Computed values

Compound & Symmetry & Theory & Bandgap calculated with spin–orbit coupling (SOC) [eV] \\
\hline
monoclinic Y$_4$Pt$_2$In$_5$ & P2/m & DFT-r2SCAN & 0.00 \\
trigonal BaMgHgBi$_2$ & P3m1 & DFT-HSE06 & 0.00 \\
triclinic Ag$_5$HgCl$_{12}$ & P$\bar{1}$ & DFT-HSE06 & 1.45 \\
orthorhombic MnIrP & Pnma & DFT-r2SCAN & 0.00 \\